Simulation summary

* La₃CuN₃(110) surface (space group P4/mmm), top layer La₃CuN₃, then La₃CuN₃: r²SCAN work function 1.82 eV
* In₄Se₅S(001) surface (space group C2/m), top layer a half-occupied layer of Se, then Se and In: r²SCAN+rVV10 direction-averaged surface stress (tensile positive) -0.1 N/m
* Bi₃ScO₆(101̄0) surface (space group R3̄), top layer Bi, then Bi, O (out of 3 O), O, 2 O (out of 3 O) and BiO, from the bulk band edges: r²SCAN electron affinity χ 2.10 eV
* Ga₈SbAs₇(110) surface (space group F4̄3m), top layer Ga₄As₄, then Ga₄SbAs₃, from the bulk band edges: HSE06 electron affinity χ 4.21 eV
* SmCuS₂(102) surface (space group P2₁/c), top layer Cu, then Sm: r²SCAN (remark: 4f levels left out) calculated band gap at the surface 1.41 eV
* LaAl₃O₆ (space group C2/c): r²SCAN enthalpy of formation -3.36 eV/atom
* Sr₂CrN₃(110) surface (space group P1̄), top layer Sr, then 2 N, from the bulk band edges: r²SCAN (remark: The ionisation energy lies outside the usual range, so it may be wrong) electron affinity χ 0.50 eV
* Te2SeO7 (space group Pmn21), interstitial Te, in equilibrium with the phases into which the crystal would decompose: r²SCAN+rVV10 with HSE06 band edges (remark: further charges may be stable) midgap formation energy 3.30 eV
* SrPtAs (space group P63/mmc): r²SCAN closest Pt–As contact distance 2.46 angstrom, closest Sr–Pt contact distance 3.34 angstrom
* Sr₂HfS₄(010) surface (space group Pbam), top layer Sr, then S, from the bulk band edges: HSE06 ionisation energy 5.45 eV
* cubic aluminium nitride (space group F4̄3m), Si(N) center: r²SCAN with HSE06 band edges (remark: further charges may be stable) no. of unpaired e⁻ (charge +3) 0.00, no. of unpaired e⁻ (charge +2) 3, no. of unpaired e⁻ (charge +1) 2, no. of unpaired e⁻ (charge 0) 1, no. of unpaired e⁻ (charge -1) 0.00
* KZn₄P₃ (space group R3̄m), Li(Zn) center, 6c (0, 0, 0.2): r²SCAN with HSE06 band edges (0/−) acceptor level above the valence band 0.01 eV, (0/−) acceptor level below the conduction band 1.19 eV
* O3-type potassium chromite(101̄4) surface, top layer O, then KCr, from the bulk band edges: HSE06 electron affinity χ -0.73 eV
* Sr₂MgTeO₆ (space group C2/m), Li(Sr) center, in the growth limit that most favours this defect: r²SCAN with HSE06 band edges midgap formation energy 1.01 eV
* Ca₂GeB₂O₇(201) surface (space group P4̄2₁m), top layer O, then O, O and B, from the bulk band edges: r²SCAN ionisation energy 6.79 eV
* stannite CZGeSe, Sb(Ge) center: r²SCAN with HSE06 band edges ZPL for capture of a valence-band hole (initial charge state 0) 0.50 eV, Franck–Condon shift for hole capture at charge 0 0.19 eV, avg. phonon energy (h⁺ capture at q = 0) 20 meV, HR factor S, lower limit (h⁺ capture, charge state 0) 9.3, crossing-point barrier for nonradiative multiphonon hole capture by the center in charge state 0 0.13 eV, emission peak energy for radiative hole capture in charge state 0 0.31 eV
* BaTi4O9 (space group Pmmn), (012) surface, ending in O over Ba (out of BaTi2O), TiO3, Ti, O, O, O, O, Ti2O (out of BaTi2O) and O: r²SCAN perpendicular relaxation of the outermost oxygen atoms away from the slab's central plane -0.03 angstrom
* L21 Co₂MnAl(110) surface, top layer Co₂MnAl, then Co₂MnAl: r²SCAN specific surface energy 2.36 J/m2
* ScAl₃C₃(101̄0) surface (space group P6₃/mmc), top layer Al₂C (out of Al₃C₃), then AlC₂ (out of Al₃C₃) and 2 Sc, from the bulk band edges: HSE06 electron affinity χ 3.40 eV
* Al₂Se₃ (dialuminum triselenide) (space group Cc), v(Se) center, Wyck. 4a, frac. coords. 0.36 0.41 0.12: HSE06 (remark: further charges may be stable) (2+/0) transition level above the valence band 0.92 eV, (2+/0) transition level below the conduction band 1.98 eV
* BaSi (barium monosilicide) (space group Cmcm), (010) facet, top layer Ba, then Si: r²SCAN perpendicular relaxation of the outermost barium atoms away from the slab's central plane -0.02 angstrom
* Ag₂In₂Te₃S (space group C2), F(Te) center, 2a site, fractional coordinates 0, 0.73, 0, growth limit where the defect forms most readily: r²SCAN+rVV10 with HSE06 band edges (remark: further charges may be stable) ΔE_f(q = +1) with the Fermi energy at the VBM 0.75 eV, ΔE_f(q = -1) with the Fermi energy at the VBM 2.71 eV
* AuZrF₆ (space group P1̄): r²SCAN+rVV10 calculated smallest direct band-gap energy E_g,dir 1.64 eV, calculated band gap with SOC 1.45 eV
* CaGaN (space group P4/nmm), v(N)⁰ center, μ_N at the N-rich limit: r²SCAN formation energy before geometry optimization 1.89 eV